With r2SCAN+U+V, we obtain for CaCu3Sn4O12 (Im-3, #204) (element: Cu) a mean r2SCAN linear-response U of 7.14 eV and an average intersite interaction V with the ligands from r2SCAN linear-response theory of 1.14 eV.